Calculated properties

amorphous HfO2 with 6.7 OH per nm², reaction [C4H10O3Si]H* + HfCl4 → [C4H10O3Si]HfCl3* + HCl at a full inhibitor layer of butyltrihydroxysilane (bound by Si(nBu)(OH)3 + OH* → SiC4H11O3* + H2O; 4.2 per nm²), less one molecule per cell,, 1.19 nm² cell by r²SCAN+rVV10 (remark: not checked against measurements; an unconfirmed saddle; one patch of a glass that a learned potential made; the reference layer relaxed to a lower form) => transition-state energy (relative to the separated reactants) -0.30 eV, activation barrier (from the adsorbed state) 1.30 eV
bare TiN(100), reaction MoCl5 → MoCl4* + Cl* at a full inhibitor layer of octylphosphonic acid (bound by OctPO3H2 → PC8H18O3* + ½ H2; 5.0 per nm²), 1.78 nm² cell, gas at 10 Pa by transition-state theory on optB88-vdW//r²SCAN+rVV10 (remark: not checked against measurements; a product has no bond to the surface, and might desorb; an unconfirmed saddle; the adsorbed precursor is ionized, so this holds only at about one per cell; the product can fall back, so it assumes a further step that takes 1 s; with estimated vibrations) => log10 of the net rate per site in s⁻¹, ignoring competing reactions (250 °C) -3.7, log10 of the net rate per site in s⁻¹, ignoring competing reactions (400 °C) -3.5, log10 of the net rate per site in s⁻¹, ignoring competing reactions (550 °C) -5.0
bare (110) face of tungsten, reaction [C6H6N]* + ZrCl4 → Cl* + [C6H6N]ZrCl3* at a full inhibitor layer of aniline (bound by aniline → C6H6N* + ½ H2; 2.7 per nm²), 1.48 nm² cell, gas at 10 Pa by transition-state theory on rev-vdW-DF2//r²SCAN+rVV10 (remark: not checked against measurements; from a constrained structure, not a true saddle; the product can fall back, so it assumes a further step that takes 1 s; with estimated vibrations) => log10 of the net rate per site in s⁻¹, ignoring competing reactions (150 °C) -2.2, log10 of the net rate per site in s⁻¹, ignoring competing reactions (250 °C) -4.4, log10 of the net rate per site in s⁻¹, ignoring competing reactions (350 °C) -5.9
bare (0001) face of ruthenium, reaction [C3H4F3S]* + Ru(EtCp)2 → EtCp* + [C3H4F3S]Ru(EtCp) (Ru(EtCp)2 = bis(ethylcyclopentadienyl)ruthenium) at a full inhibitor layer of CF3C2H4SH (bound by CF3C2H4SH → C3H4SF3* + ½ H2; 5.7 per nm²), less one molecule per cell,, 1.57 nm² cell, gas at 10 Pa by transition-state theory on r²SCAN+rVV10 (remark: not checked against measurements; an inhibitor lifts off the surface, over an unknown barrier; from a constrained structure, not a true saddle; includes a rearrangement of the surface; the reference layer relaxed to a lower form; the top may be a constrained point on the way into the layer; with estimated vibrations) => log10 of the prefactor of the reaction from the adsorbed state in s⁻¹ (250 °C) 12.8, log10 of the rate constant of the reaction from the adsorbed state in s⁻¹ (250 °C) -25.2
bare Cu(111), (cyclopentadienyl)tris(dimethylamido)hafnium adsorbed on a full inhibitor layer of thiophene (bound by thiophene → C4H3S* + ½ H2; 4.7 per nm²), less one molecule per cell,, 1.48 nm² cell, gas at 10 Pa by transition-state theory on r²SCAN+rVV10 (remark: not checked against measurements; the inhibitors move aside, over an unknown barrier; with estimated vibrations) => log10 of the equilibrium fractional coverage by the intact molecule, ignoring reactions (250 °C) -8.0
dried a-SiO₂ substrate with strained Si exposed at the surface and free OH at 1.4 groups/nm², reaction O-H* + Hf(MeCp)2Me(OMe) → O-Hf(MeCp)2Me* + MeOH (Hf(MeCp)2Me(OMe) = methoxo(methyl)bis(methylcyclopentadienyl)hafnium), 1.45 nm² cell by optB88-vdW//r²SCAN+rVV10 (remark: not checked against measurements; one patch of a glass that a learned potential made; the slab has a lower form) => reaction energy (from the separated reactants to the separated products) -1.10 eV